PBE predicts that ordered Ge1.5Si1.5N4 (space group #9) (+0.75% equibiaxial strain in (001)) has a calculated Eg (direct) of 2.974 eV.
PBEsol gives W3Hf5Si6Ge2 (space group #25) (+2.4% axial strain in the [010] direction) an atomic volume of 16.5 Å3/atom.
LDA gives Heusler ScPd2In an atomic volume of 16.5 Å3/atom.
LDA predicts that an atomically thin sheet of ordered GeS0.5Se0.5 (isotropic in-plane strain of -1.2%) (remark: doubtful) has an electron affinity (EA) of 3.63 eV.
GFN1-xTB (tight binding) predicts that Al3P2As (space group P3m1) has an arithmetic mean of the Voigt and Reuss shear moduli of 34.43 GPa, a VRH-averaged elastic modulus E of 88.65 GPa, a C11 of 123.4 GPa, a C12 of 46.53 GPa, a C13 of 38.42 GPa and a C33 of 131.4 GPa.
Measurements on AgBiO3 (R-3) find a density of 8.18 g/cm³ (ilmenite-type, 296 K, from unit cell, neutron powder diffraction) and a = 5.641, c = 16.118 Å (ilmenite-type, 296 K, neutron powder diffraction). PBEsol gives AgBiO3 (space group R-3) a D_calc of 8.409 g/cm^3, an average nearest-neighbor distance of 2.172 Å, a unit-cell edge length a of 5.703 Å, a c of 15.35 Å and a mean bond length between the Ag site and its 3 nearest neighbours of 2.289 Å.
LDA gives Hf4Ni7Ge6 (space group #229) (uniaxial [001] strain of +1.6%, laterally clamped) a calculated band-gap energy of 0.00 eV.
PBE+D3(BJ) predicts that InVS2Se2 (space group #8) (uniaxial [001] strain of +2.25%, laterally clamped) has a mean density of states in a window of roughly ±0.2 eV centred on EF of 0.269 states/eV per atom, a spin polarization near EF of 79.85 %, a largest local magnetic moment (spin contribution) of 1.730 Bohr magnetons, a ΔE vs. the undeformed cell of 2.529 meV/atom and an applied uniaxial stress (σ > 0 for tension) of 1.740 GPa.
Stillinger-Weber (force field) predicts that CdHgS2 (space group R3m) has an arithmetic mean of the Voigt and Reuss shear moduli of 32.33 GPa, a VRH-averaged elastic modulus E of 83.13 GPa, a C11 of 110.9 GPa, a C12 of 42.70 GPa, a C13 of 39.85 GPa and a C33 of 115.3 GPa.
SevenNet-l3i5 (machine-learned potential) predicts that YSi2TaO8 (space group #119) has a C44 of 83.27 GPa, a Poisson's ratio (Hill) of 0.310, a speed of sound (longitudinal, polycrystalline) of 7.665 km s⁻¹, a transverse elastic wave velocity in the polycrystal of 4.019 km s⁻¹ and a ΘD (elastic) of 596.0 K.
RPBE predicts that SrPbRu2O6 (space group #121) (remark: doubtful: it includes the strain energy of another functional's geometry) has a formation energy from the elements of -1.22 eV/atom.
PET-MAD-S 1.6 (machine-learned potential) predicts that Zr3NbTi4Si8 (space group Pmm2) has an atomic volume of 16.2 Å3/atom.